BaCaCrF7 in P2/c, No. 13
functional: DFT-HSE06
computed min. direct gap: 5.97 eV
density ρ: 4.22 g/cm³
decomposition energy ΔE_d (compound minus competing phases): 0 meV per atom

Zn3SnGe2Sb2Te2 in I-4m2, No. 119, (101) face
functional: r2SCAN+rVV10
surface formation energy: 0.64 J m⁻²

AlGe3N5 in P63/m, No. 176
functional: DFT-r2SCAN
volume: 11.8 Å3/atom

HfWO5 in Pnma
functional: r2SCAN+rVV10
density ρ: 8.20 g/cm³
decomposition energy ΔE_d (compound minus competing phases): 66 meV per atom
cohesion energy: 7.11 eV atom⁻¹

Li2Fe2Ru2O9 in Pbcn, No. 60
functional: DFT-r2SCAN
net magnetization: 0.00 Bohr magnetons per atom

Ni3Pd13Te2 in P321, No. 150
functional: DFT-r2SCAN
volume: 15.2 Å3/atom

MnAlF7 in C2221, No. 20
functional: r2SCAN+U
shear modulus G: 34 GPa
elastic modulus (E): 80 GPa

SiBPO6 in Fdd2
functional: r2SCAN0
net magnetization: 0.00 Bohr magnetons per atom

NaHfS2 in R-3m, No. 166
functional: r2SCANh
computed band gap E_g: 0.00 eV

Cs3AgAu2As2 in C2/m, No. 12
functional: r2SCAN+rVV10
net magnetization: 0.00 Bohr magnetons per atom

CsNa2YBi2 in P2/c, No. 13
functional: DFT-r2SCAN
volume: 39.1 Å3/atom

SrMn3O4 in Cm
functional: r2SCAN+U
volume: 13.7 Å3/atom